Calculated properties

compound  symmetry  system  theory  avg. 1NN radial relaxation around the defect (+ outward, − inward) [angstrom]  displacement d_max of the most displaced host atom [angstrom]
TaNbCN  P3m1  neutral Nb vacancy (site 3 of 3), 48-atom cell  r²SCAN  0.056  0.090